First-principles data

Compound & Space group & System & Theory & Result \\
\hline
ScZnKTe$_3$ & Cmcm & - & hybrid DFT (HSE06) & energy of formation -1.2 eV per atom \\
TaSr$_2$Na$_3$O$_6$ & C2/m & - & r2SCAN, of the electrons alone, at long wavelengths & refractive index 1.811; birefringence 0.137 \\
Sn7TaW8O32 & P1 & - & DFT (r2SCAN) & calculated band gap 0.0 eV \\
Cd$_2$HgTe$_2$S & Cmc2$_1$ & - & hybrid DFT (HSE06) & complexity factor of the holes in HSE06 0.9; hole mass in HSE06, in the lightest direction 0.51 mₑ; hole mass in HSE06, in the heaviest direction 1.12 mₑ; least vertical distance from the holes' band to the next, near its edge, in HSE06 0.04 eV; assured complexity factor of the holes in HSE06 0.9; assured density-of-states mass of the holes in HSE06 0.67 mₑ \\
Hf$_2$Sc$_3$N$_4$ & C2/m & neutral V$_\text{N}$ defect, N-rich & DFT (r2SCAN) & defect formation energy 4.5 eV \\
GaV$_4$N$_2$ & Cmcm & - & DFT (r2SCAN) & net moment 0.0 μB per atom \\
Bi$_2$AgF$_{12}$ & P$\bar{1}$ & - & r2SCAN+D4 & largest atomic moment 0.60 μB; magnetisation 0.00 T; lead of parallel spins over the best other order -3 meV per magnetic atom \\
Pb$_2$P$_3$O$_{10}$ & Cm & - & DFT (r2SCAN) & density 5.54 g/cm³; energy above competing phases 64 meV/atom; cohesive energy 4.96 eV/atom; states at Fermi level 0.33 per eV per atom \\